DFT results

formula & system & functional & remark & principal component of the ⁵⁷Fe hyperfine tensor (smallest in absolute value) [MHz] & ⁵⁷Fe principal HFCC (middle of the three by magnitude) [MHz] & largest-magnitude principal value of the ⁵⁷Fe hyperfine tensor [MHz] & core-polarization contribution to the ⁵⁷Fe isotropic hyperfine coupling constant [MHz] \\
\hline
monoclinic gallium sesquioxide & pair made of a Fe atom occupying a Ga lattice site and a Ca atom occupying a Ga lattice site (Fe_Ga–Ca_Ga), charge +1, spin 3/2, on the Ga site with 6 O at a mean 2.00 Å and the Ga site with 6 O at a mean 2.00 Å, about C1 symmetry, nucleus: Fe with 6 O at 1.74 to 1.96 Å, part of the defect and with the most spin & HSE06 hybrid DFT & transition-metal guests' couplings missed their lab check; the ground state is unsure; the orbital term is left out, and may be large & -13.5 & -14.0 & -15.8 & -31.9 \\